Calculated properties

Within r2SCAN-D4//ωB97X-D3(BJ), the gas-phase protolysis WH3(O)Cl + H2 → WH4(O) + HCl (remark: the same calculation in ωB97M-V missed its lab check on transition metals' reaction enthalpies) is found to have a ΔH_rxn at 298 K of 193.8 kJ/mol.
the exchange reaction RhH(CO)4(g) + In(CH3)3(g) → Rh(CH3)(CO)4(g) + InH(CH3)2(g) was studied in ωB97M-V//ωB97X-D3(BJ) (remark: not checked against measurements), where its ΔH_rxn at 298 K equals 51.8 kJ/mol, its molar Gibbs energy change on reaction at 100 °C and a pressure of 1 bar equals 57.5 kJ/mol, its molar Gibbs energy change on reaction at 200 °C and a pressure of 1 bar equals 58.5 kJ/mol, its molar Gibbs energy change on reaction at 300 °C and a pressure of 1 bar equals 59.5 kJ/mol and its molar Gibbs energy change on reaction at 400 °C and a pressure of 1 bar equals 60.3 kJ/mol.
the gas-phase protolysis NbH2F3 + H2 → NbH3F2 + HF was studied in CCSD(T)//ωB97X-D3(BJ) (remark: the same calculation in ωB97M-V missed its lab check on transition metals' reaction enthalpies), where its ΔH_rxn at 298 K equals 104.3 kJ/mol.
Within PBE0-D3(BJ)//ωB97X-D3(BJ), the gas-phase ligand exchange YCl3 + SiH2Cl2 → YHCl2 + SiHCl3 (remark: not checked against measurements) is found to have a ΔH_rxn at 298 K of 138.0 kJ/mol.
the gas-phase insertion BBr3 + GeH2 → BBr2GeH2Br was studied in PBE0-D3(BJ)//ωB97X-D3(BJ), where its ΔH_rxn at 298 K equals -181.4 kJ/mol.
Within CCSD(T)//ωB97X-D3(BJ), the gas-phase reaction Ga(C2H5)3 + HBr → Ga(C2H5)2Br + C2H6 is found to have a ΔH_rxn at 298 K of -165.7 kJ/mol.
Within CCSD(T)//ωB97X-D3(BJ), the gas-phase insertion pathway from IrCl3 + SiF2 to Ir(SiClF2)Cl2 (remark: the same calculation in ωB97M-V missed its lab check on transition metals' reaction enthalpies; a large T1 diagnostic; strong spin-orbit coupling is left out) is found to have a ΔH_rxn at 298 K of -314.3 kJ/mol.
the exchange reaction SnH(CH3)3(g) + AlH3(g) → SnH2(CH3)2(g) + AlH2(CH3)(g) was studied in PBE0-D3(BJ)//ωB97X-D3(BJ) (remark: not checked against measurements), where its ΔH_rxn at 298 K equals -21.8 kJ/mol.